## parallel-plate capacitor of wurtzite-type Al0.67Sc0.33N(0001) with both Pt(110) plates grounded, 8 cation planes thick, ordered alloy with zigzag chains of the rarer cation, fcc Pt strained to fit the film, abrupt single-domain model
PBEsol on r2SCAN+rVV10 geometries results
remark: not checked against measurements; the electrode is strained by up to 6.5%
E⊥ in the film (normal to the film plane, negative if opposing P): -0.8 MV/cm